Task: estimate the HSE06 result for a (100) slab of Mo4V3 [I4/mmm, no. 139] (4.6 Å film).
Answer: work function 3.90 eV

Q: What does r2SCAN+SOC give for a (010) slab of ZrHf3C2N2 [C2/m, no. 12] (6.5 Å film)?
A: The work function is 3.28 eV.

Task: estimate the r²SCAN result for a (110) slab of InZnLaMg [F-43m, no. 216] (5.1 Å film).
Answer: work function 3.31 eV

Task: estimate the PBEsol result for a (11-20) slab of In2AuNiPd [P3m1, no. 156] (8.7 Å film).
Answer: work function 4.48 eV

Q: What does rMS-RPBEl give for a (110) slab of Ag4TeSe5 [I4/m, no. 87] (12.3 Å film)?
A: The work function is 4.66 eV.

Task: estimate the PBEsol+D3(BJ) result for a (111) slab of GaMg3 [Pm-3m, no. 221] (12.5 Å film).
Answer: work function 3.80 eV

Q: What does r²SCAN give for a (10-10) slab of Al3PdRh2Hf3 [P-62m, no. 189] (12.3 Å film)?
A: The work function is 4.07 eV.

Q: What does rMS-RPBEl give for the (101) surface of MgPd5Ag4 [P4/mmm] (12.3 Å film) (remark: doubtful)?
A: The work function is 4.24 eV.